tetragonal K$_4$Na$_3$AgO$_4$ (I$\bar{4}$2m) | hybrid DFT (HSE06) (remark: doubtful: it includes the strain energy of another functional's geometry) | alloy formation enthalpy from the P4/nmm parent compounds KNaO and KAgO -5.154 meV per atom